Simulation summary

BaCaIrZn₆ (P3m1, No. 156) was studied in HISS, where its average volume per atom equals 20.4 A^3/atom.